Q: What does r2SCAN give for rhombohedral CdMgO2 (space group R3m)?
A: The lowest zone-center optical phonon frequency (negative if imaginary) is 88.01 cm-1.

Q: What does r2SCAN give for tetragonal NiCaC (space group P42/mmc) (at the lattice parameters of CaNiN)?
A: The lowest zone-center optical phonon frequency (negative if imaginary) is 91.62 cm-1.

Q: What does PET-OMat-S (machine-learned potential) give for cubic ZnAuYLa (space group F-43m)?
A: The lowest zone-center optical phonon frequency (negative if imaginary) is 56.37 cm-1.

Q: What does PBEsol give for tetragonal Fe4W (space group I4/mmm)?
A: The lowest zone-center optical phonon frequency (negative if imaginary) is 138.5 cm-1.